DFT results

1. VS2/single-layer WS2: r2SCAN+rVV10 with HSE06 band edges (remark: this method failed a lab check: a barrier's change between two contacts, against spectra) electron barrier height 1.61 eV, hole barrier height 0.459 eV
2. Ti3Mo–a-ZrO2 interface: r2SCAN (remark: a learned potential made the glass) work function of the metal surface exposed by separating the interface 3.67 eV, unrelaxed interfacial separation energy per unit area 4.29 J/m2
3. film of ScAl3(110) (Pm-3m) on RbDyS2(10-14) (R-3m): r2SCAN+rVV10 (remark: this method failed a lab check: work of separation) ideal work of separation 0.971 J/m2
4. film of Ag(110) (Fm-3m) on GeTe(110) (Fm-3m), coincidence cell 4: r2SCAN+rVV10 (remark: this method failed a lab check: work of separation) ideal work of separation 1.28 J/m2
5. BaSnO3(110) (Pm-3m)/BaTi2O5(10-1) (C2) interface: r2SCAN+rVV10 with HSE06 band edges valence band offset ΔEv (positive if lower in BaTi2O5) -0.556 eV, conduction band offset ΔEc (positive if lower in BaTi2O5) -1.54 eV
6. Si0.8125Ge0.1875/Si0.625Ge0.375 on Si(110): HSE06 with spin–orbit coupling conduction band offset ΔEc (positive if lower in Si0.8125Ge0.1875) 0.0411 eV, valence band offset ΔEv (positive if lower in Si0.625Ge0.375) -0.201 eV, calculated band gap of Si0.8125Ge0.1875 0.955 eV, calculated band gap of Si0.625Ge0.375 0.795 eV
7. film of BN(110) (F-43m) on GeO2(10-11) (P3121): r2SCAN+rVV10 shortest nearest-neighbour distance across the interface 1.43 Å
8. film of Ti2AlN(10-10) (P63/mmc) on GeS(100) (Pnma): r2SCAN+rVV10 (remark: this method failed a lab check: work of separation) ideal work of separation 1.21 J/m2
9. Pd/BP(001): r2SCAN interface energy E_int -0.347 J/m2
10. SiO2(0001) (quartz type)–Pd(001) interface: r2SCAN+rVV10 (remark: this method failed a lab check: a work of adhesion's change between two substrates) ideal work of separation 0.410 J/m2, Wad (capped at 2γ_metal) 0.414 J/m2, angle of contact 143 deg
11. film of Mo(100) (Im-3m) on AlSb(100) (F-43m), coincidence cell 2: r2SCAN+rVV10 (remark: this method failed a lab check: work of separation) ideal work of separation 3.87 J/m2
12. Al2O3(100) (C2/m)/CdZnTe2(100) (P-4m2) [zincblende (110)] interface: r2SCAN+rVV10 with HSE06 band edges valence band offset ΔEv (positive if lower in CdZnTe2) -2.51 eV, conduction band offset ΔEc (positive if lower in CdZnTe2) 2.60 eV